First-principles data

crystal & space group & case & method & remark & Ni-rich equilibrium activation enthalpy of diffusion via V_Si, with its most stable site as the zero of energy [eV] & activation energy for Si-vacancy-mediated diffusion at equilibrium under Si-rich conditions, referenced to the most stable site [eV] \\
\hline
cubic NiSi2 & Fm-3m, no. 225 & Cu dissolved, Δμi ≤ 0 and vacancy E_f ≥ 0 as the only bounds on the rich limits, no limits from other compounds & PBEsol on r2SCAN geometries & the same calculation in r2SCAN missed its lab check & 1.78 & 2.46 \\